First-principles data

According to r2SCAN+rVV10, Y3MgIn4Te8 (R-3m) has a states at the Fermi level of 0.21 per eV per atom.

According to r2SCAN+rVV10, CsAgMnTe3 (P21/m) has a states at the Fermi level of 0.39 per eV per atom.

According to DFT-r2SCAN, Ag2Au2Ge (C2/m) has a states at the Fermi level of 0.26 per eV per atom.

At the r2SCAN+rVV10 level, Y4Sb2AsSe (P2/m) shows a states at the Fermi level of 0.23 per eV per atom.